Calculated properties

1. CdCu2Ga2S6Zn (P1): HSEsol hole mass (harmonic mean over directions) 0.478 m_e, shear modulus (Hill average) 33.03 GPa, Young's modulus (Hill average) 87.19 GPa, highest zone-centre vibration of the computed cell 387.8 cm⁻¹, energy of mixing from CuCdGaS3 and CuZnGaS3 in the Cm structure -1.797 meV/atom, Poisson's ratio (Hill average) 0.320
2. BaO4Sn2Sr (Pmm2): MS0 hole mass (harmonic mean over directions) 1.550 m_e, energy of mixing from SrSnO2 and BaSnO2 in the Pmmn structure 14.00 meV/atom
3. MnO6SrTe (P312): HSE12 hole mass (harmonic mean over directions) 3.368 m_e, largest spin moment on one atom 2.795 μB
4. SSeZr (P2/m): vdW-DF hole mass (harmonic mean over directions) 0.286 m_e
5. Be6S5Se (P31m): rev-vdW-DF2 hole mass (harmonic mean over directions) 0.795 m_e, shear modulus (Hill average) 22.84 GPa, Young's modulus (Hill average) 57.74 GPa, highest zone-centre vibration of the computed cell 615.4 cm⁻¹, energy of mixing from BeSe and BeS in the P-3m1 structure 3.336 meV/atom, Poisson's ratio (Hill average) 0.264
6. magnesium hafnate (MgHfO3) (R-3): r²SCAN (remark: doubtful) hole mass (harmonic mean over directions) 2.157 m_e
7. BrRhTe (C2/m), two-dimensional crystal, 3L: rVV10 hole mass (harmonic mean over directions) 1.241 m_e
8. GaIn2Se2Te (Cm): r2SCAN+D3(BJ)+SOC hole mass (harmonic mean over directions) 0.261 m_e
9. Po2Rb3Se2Ta (Fmm2): LDA hole mass (harmonic mean over directions) 0.716 m_e
10. Cd4S2SeTe (Cm): PBEsol+D3(BJ) hole mass (harmonic mean over directions) 0.241 m_e, energy of mixing from Cd4S3Se and Cd4Te3Se in the Cm structure 18.85 meV/atom
11. Ra4Mg4SbP3H4 (P3m1): HSE06 (remark: doubtful) hole mass (harmonic mean over directions) 0.971 m_e
12. CdI2-type silicon disulfide, two-dimensional crystal, 1L: rVV10 (remark: doubtful: two programs disagree under rVV10) hole mass (harmonic mean over directions) 0.347 m_e
13. Al2S3SeTe (Cm): rev-vdW-DF2 hole mass (harmonic mean over directions) 0.353 m_e, highest zone-centre vibration of the computed cell 458.9 cm⁻¹
14. Zr3Pd4P2As2 (I-42m): r²SCAN hole mass (harmonic mean over directions) 0.317 m_e
15. Ca2YLu3O8 (Cm): GGA-PBEsol hole mass (harmonic mean over directions) 1.356 m_e, energy of mixing from CaLu2O4 and CaY2O4 in the Cmcm structure 0.872 meV/atom
16. Cl4NaOTa (C2/m), two-dimensional crystal, 2L: HSE06+D3 (remark: doubtful: two programs disagree under rev-vdW-DF2) hole mass (harmonic mean over directions) 2.856 m_e
17. BiCsNaTl (R3m): r²SCAN hole mass (harmonic mean over directions) 0.397 m_e
18. CsK3Sc4Te8 (Imm2): GGA-PBEsol hole mass (harmonic mean over directions) 0.309 m_e, energy of mixing from CsScTe2 and KScTe2 in the P63/mmc structure 4.522 meV/atom
19. Ba4ZrTa2RuO12 (R-3m): HSE06 (remark: doubtful) hole mass (harmonic mean over directions) 6.870 m_e
20. BeCdHgTe3 (Cm): r2SCAN-L hole mass (harmonic mean over directions) 0.218 m_e
21. Br2Cl4Rb2Zr (I4/m): GAM (remark: doubtful) hole mass (harmonic mean over directions) 2.495 m_e
22. K2MgZrSe4 (P2/m): GGA-PBEsol hole mass (harmonic mean over directions) 0.420 m_e, shear modulus (Hill average) 24.25 GPa, Young's modulus (Hill average) 60.91 GPa, highest zone-centre vibration of the computed cell 261.6 cm⁻¹, Poisson's ratio (Hill average) 0.256, longitudinal speed of sound in a polycrystal 4.231 km/s
23. Mg5S3SeTe (Imm2): optB88-vdW hole mass (harmonic mean over directions) 0.390 m_e
24. AsMgP (Pna21): TASK hole mass (harmonic mean over directions) 1.127 m_e
25. ZrTeS4 (C2/m), sheet, 1 layer: r2SCAN+D3(BJ) (remark: doubtful) hole mass (harmonic mean over directions) 0.313 m_e
26. ordered Sr0.25Ca0.75Se (Imma): SOGGA hole mass (harmonic mean over directions) 0.373 m_e
27. Al2Se5 (C2/m), sheet, 2 layers: r²SCAN hole mass (harmonic mean over directions) 0.833 m_e
28. S4ScTl5 (C2/m): TASK hole mass (harmonic mean over directions) 0.492 m_e
29. Hg3O8Sr4Zn (R-3m): r²SCAN hole mass (harmonic mean over directions) 1.308 m_e, energy of mixing from SrZnO2 and SrHgO2 in the R-3m structure 6.715 meV/atom
30. In6TeSe2S12 (I4/m): r²SCAN hole mass (harmonic mean over directions) 1.591 m_e, energy of mixing from In2TeS4 and In2SeS4 in the I4/m structure 3.012 meV/atom
31. Ba2CN2Br2 (C2/m): GGA-PBEsol (remark: doubtful) hole mass (harmonic mean over directions) 2.037 m_e
32. As3PTe6 (Cm): r2SCAN+D3(BJ) (remark: doubtful: the gap is so narrow that the bands may be inverted) hole mass (harmonic mean over directions) 0.145 m_e